DFT (PBEsol) gives MgHg3S2Te2 in Pm a volume of 29.1 Å³/atom.